| compound | space group | method | mean distance from the Na site to its 12 nearest neighbours [Å] |
|---|---|---|---|
| Na$_{3}$TaNb$_{2}$O$_{9}$ | Cm | DFT-PBEsol | 2.802 |
| RbNaAu6S4 | Cm | DFT-PBE | 3.508 |